formula	symmetry	case	method	remark	²⁹Si principal hyperfine coupling constant (smallest in magnitude) [MHz]	median-magnitude eigenvalue of A(²⁹Si) [MHz]	²⁹Si HF tensor principal value Aii (largest in magnitude) [MHz]
diamond cubic Si	Fd-3m	Ge on Si's site next to interstitial Cr, charge +1, spin 5/2, about C2v symmetry, nucleus: Si with 4 Si at 2.33 to 2.35 Å, 4.8 Å from the atom with the most spin, mean of 2 alike	DFT-HSE06	the isotropic part lacks core polarization	-3.06	-3.06	-3.61
4H-carborundum	-	O interstitial, 4H polytype, charge +1, spin 1/2, about Cs symmetry, nucleus: Si with 4 C at 1.86 to 1.89 Å, 4.41 Å from the atom with the most spin, mean of 2 alike	DFT-HSE06	the isotropic part lacks core polarization	-9.97	-10.1	-14.4
α-quartz silicon(IV) oxide	P3221, trigonal	As on the Si site neighboring B on the Si site, charge +1, spin 1/2, about C1 symmetry, nucleus: Si with 4 O at 1.59 to 1.70 Å, 1.7 Å from the atom with the most spin	DFT-HSE06	HSE06, which gave the structure, may spread the hole too far; the isotropic part lacks core polarization	17.3	19.3	19.4
sinoite (disilicon dinitride oxide)	-	O antisite on the N site, charge -2, spin 1/2, about C1 symmetry, nucleus: Si with 2 O at 1.66 to 1.78 Å and 2 N at 1.80 to 1.82 Å, with the most spin	DFT-HSE06	this charge is never the stable one; the isotropic part lacks core polarization	-509	-512	-596
β-Si3N4	P63/m	Al on Si's site next to a vacancy of N, charge +1, spin 1/2, on the N site with 3 Si at a mean 1.73 Å, about Cs symmetry, nucleus: Si with 4 N at 1.72 to 1.76 Å, 2.97 Å from the atom with the most spin, mean of 2 alike	DFT-HSE06	this charge is never the stable one; the isotropic part lacks core polarization	-6.36	-6.49	-7.79